First-principles data

According to transition-state theory on rev-vdW-DF2//r²SCAN+rVV10, the reaction Hf-N-H* + BCl3 → Hf-N-BCl2* + HCl (next cycle's ligand exchange; following N-H* + HfCl4 → N-HfCl3* + HCl and then N-HfCl3* + NH3 → N-HfCl2(NH2)* + HCl and then N-HfCl2(NH2)* + NH3 → N-HfCl(NH2)2* + HCl and then N-HfCl(NH2)2* + NH3 → N-Hf(NH2)3* + HCl; the grafted Hf is bonded to one N and two NH2 of the surface) on β-Si3N4(0001) with 6.0 NH2 and 6.0 NH per nm² (1.50 nm² cell) (remark: r2SCAN+rVV10 missed its lab check on barriers; the products lie above the transition state) has a log10 of the rate constant of crossing the barrier in s⁻¹ (from an intermediate, 100 °C) of 4.7, a log10 of the rate constant of crossing the barrier in s⁻¹ (from an intermediate, 200 °C) of 6.7, a log10 of the rate constant of crossing the barrier in s⁻¹ (from an intermediate, 300 °C) of 8.0 and a log10 of the rate constant of crossing the barrier in s⁻¹ (from an intermediate, 400 °C) of 8.9.

At the transition-state theory on RPBE//r²SCAN+rVV10 level, the reaction SiH3* + H* → SiH2* + H2(g) (elimination from an adsorbed fragment; the group's H leaves with the other site's H) at the two atoms of one dimer (Si-SiH3 and Si-H) on otherwise H-covered Si(001)-2×1 (2.36 nm² cell) (remark: not checked against measurements) shows a log10 of the rate constant of crossing the barrier in s⁻¹ (400 °C) of -4.6, a log10 of the rate constant of crossing the barrier in s⁻¹ (600 °C) of -0.1, a log10 of the rate constant of crossing the barrier in s⁻¹ (800 °C) of 2.7 and a log10 of the rate constant of crossing the barrier in s⁻¹ (1000 °C) of 4.6.

At the transition-state theory on HSE06-D3(BJ)//r²SCAN+rVV10 level, the reaction GeH4(g) → GeH3* + H* (dissociative adsorption) at the two atoms of one dimer (bare Ge and bare Ge) on clean Si0.75Ge0.25(001)-2×1, strained to the lattice of Si (−1.0%) (2.36 nm² cell) (remark: r2SCAN+rVV10 missed its lab check on barriers; one random arrangement of the alloy) shows a log10 of the rate constant of crossing the barrier in s⁻¹ (from the adsorbed state, 800 °C) of 9.1 and a log10 of the rate constant of crossing the barrier in s⁻¹ (from the adsorbed state, 1000 °C) of 9.6.

According to transition-state theory on rev-vdW-DF2//r²SCAN+rVV10, the reaction F* + SiMe3* → SiMe3F (ligand's removal by a reducing agent's fragment; following SiMe3F → SiMe3* + F*; the grafted Si is bonded to three Mo of the surface) on bare Mo(110) surface (1.12 nm² cell) (remark: not checked against measurements) has a log10 of the rate constant of crossing the barrier in s⁻¹ (100 °C) of -4.8, a log10 of the rate constant of crossing the barrier in s⁻¹ (200 °C) of -1.1, a log10 of the rate constant of crossing the barrier in s⁻¹ (300 °C) of 1.2 and a log10 of the rate constant of crossing the barrier in s⁻¹ (400 °C) of 2.9.